| crystal | space group | case | functional | computed lowest direct band-gap energy E_dir [eV] |
|---|---|---|---|---|
| half-Heusler TiPtGe | F-43m, no. 216 | -1.6% biaxial strain in the (001) plane | GW (G₀W₀@PBE) | 2.183 |